Formula & Symmetry & Case & Method & Remark & Result & lab value \\
\hline
W2CGe & R3m & - & PBEsol & - & elastic constant C13 210.6 GPa; elastic constant C33 361.4 GPa; elastic constant C44 73.85 GPa; Drude plasma energy (mean over directions) 5.925 eV; Drude plasma energy (in the basal plane) 6.119 eV; Drude plasma energy (along c) 5.515 eV & - \\
ZrNbCr4 & F-43m & - & HSE06 & - & volume 14.1 Å³ per atom & - \\
Si & Ia-3 & +0.5% biaxial strain in the (110) plane & LAK & - & theoretical band gap 0.00 eV & unstrained Si (BC8, Ia-3): band gap = 0.03 eV (direct) \\
Al2PAs & R-3m & - & HSE06 & - & bulk modulus 101 GPa & - \\
Mg2NbN3 & C2/c & - & HSE06 & - & mean distance from Nb to its 5 nearest neighbours 2.031 Å & - \\
KTlGe2Br6 & R3 & - & AM05 & doubtful: it includes the strain energy of another functional's geometry & formation energy -0.90 eV per atom & - \\
AlB3P4 & Cm & +0.8% biaxial strain in the (010) plane & PBEsol on HSE06 bands with spin–orbit coupling & - & electron mobility at 300 K (mean over directions) 477.0 cm²/(V s); electron mobility at 300 K (in the strained plane, on average) 528.7 cm²/(V s); electron mobility at 300 K (normal to the strained plane) 373.5 cm²/(V s) & - \\
VZn2Al & P4/mmm & - & r2SCAN & without LO-TO splitting & highest zone-center phonon frequency 348 cm⁻¹ & - \\
CsAgMgTe2 & I-4m2 & on the lattice of CsAgCdTe2 & HSEsol & - & theoretical smallest direct gap 2.340 eV & - \\
PtPd3 & Cmmm & - & r2SCAN & - & electron-phonon coupling constant λ 0.424; electrons' mean free path at 300 K 6.408 nm & - \\
Sn2TaSe4Te2 & P3m1 & - & HSE06+D3(BJ) & - & theoretical band gap 0.00 eV & - \\
Re2GaC & P6_3/mmc & - & r2SCAN & - & formation energy 0.32 eV per atom & - \\
EuFeCoP2 & I-4m2 & - & PBEsol & - & net magnetic moment 1.36 μB per atom & - \\
FeGa & Pm-3m & - & rSCAN & - & net magnetic moment 1.11 μB per atom & - \\
BiSbP2S2 & P1 & - & rVV10 & - & volume 27.4 Å³ per atom & - \\
CdSn2ZnO4 & Pm & - & PBEsol & - & volume 15.2 Å³ per atom & - \\
Sc6As2PS3 & C2/m & - & PBEsol & - & lowest optical phonon at the zone centre (negative if imaginary) 123.6 cm⁻¹ & - \\
AuAgBr6 & R-3 & - & BEEF-vdW & - & theoretical smallest direct gap 0.240 eV & - \\
Ir2PtNi & I-4m2 & on the lattice of Ir2CoNi & r2SCAN & - & mean distance to the nearest neighbour 2.561 Å; mean distance from the Pt site to its 12 nearest neighbours 2.590 Å & - \\
ZnAl2O4 spinel & - & -2.25% uniaxial strain along [111], other dimensions held & r2SCAN & - & lowest optical phonon at the zone centre (negative if imaginary) 196.7 cm⁻¹; mean electronic relative permittivity 3.205; long-wavelength refractive index (mean over directions) 1.790; birefringence (extraordinary less ordinary index) -0.012 & unstrained ZnAl2O4 (Fd-3m): refractive index = 1.78 (single crystal, at 589 nm, 298 K) \\
CuAgS4O10 & P-1 & - & MACE-MPA-0+D3(BJ) (machine-learned potential) & - & shear modulus (Hill average) 7.76 GPa; Young's modulus (Hill average) 20.83 GPa; Poisson's ratio (Hill average) 0.341 & - \\
ZrSi2 & P6222 & - & HSE06 & - & theoretical band gap 0.00 eV & ZrSi2 (phase not stated): band gap = 0 eV (metallic, no gap) \\
CaCP2 & R-3m & - & PET-MAD-S 1.6 (machine-learned potential) & - & formation energy -0.15 eV per atom & - \\
Al4AsSb3 & Pmm2 & - & LDA & - & theoretical smallest direct gap 0.765 eV & - \\
CaMo2O5 & P2_1/m & +1.5% biaxial strain in the (100) plane & r2SCAN & - & longest distance from Ca to its first shell of neighbours 2.439 Å; strain normal to the (100) plane -1.590 % & - \\
B20 MnGe & - & - & HSE06 & - & net magnetic moment 1.89 μB per atom & saturation moment per atom = 0.95 μB (B20, in a saturating field, 5 K, approximate; field-induced technical saturation above about 13 T, helimagnet, magnetization curves) \\
YNbO4 & P2/c & - & PBEsol & without LO-TO splitting & highest zone-center phonon frequency 793 cm⁻¹ & YNbO4 (M fergusonite (monoclinic), C2/c): highest zone-centre phonon = 815 cm⁻¹ (powder, Raman-active modes only, Raman spectroscopy) \\
W3Ag & Immm & - & r2SCAN & - & electron-phonon coupling constant λ 0.578; electrons' mean free path at 300 K 4.248 nm & - \\
MgZn4SSe4 & I-4m2 & +1% uniaxial strain along [001] & r2SCAN & - & volume 22.8 Å³ per atom & - \\
Y3Fe2Cd & P4/mmm & - & LDA & - & density of states within about 0.2 eV of the Fermi level 1.408 states/eV per atom; spin polarisation near the Fermi level -48.88 %; largest spin moment on one atom 0.979 μB & - \\
Ca2Sn3Al & Cm & - & r²SCAN+SOC & - & volume 26.8 Å³ per atom & - \\
V2Rh2ZnIn & P4mm & - & PBEsol & - & highest zone-centre vibration of the computed cell 332.9 cm⁻¹; energy of mixing from VRhZn and VRhIn in the P4/nmm structure 47.11 meV/atom & - \\